Calculated properties

With PBEsol, we obtain for Li4CoSn2S7 in #5 an effective mass of electrons of 1.18 m0.
With rMGGAC, we obtain for Sr2CN2H2 in #164 an effective mass of electrons of 0.97 m0.
With PBEsol, we obtain for Sr5N2Se2 in #12 (biaxial ε_∥ = -3%, (001) plane) an effective mass of electrons of 0.24 m0.
With rVV10, we obtain for C6H6In2F2S4 in P-1 (at 1 GPa) an effective mass of electrons of 0.69 m0.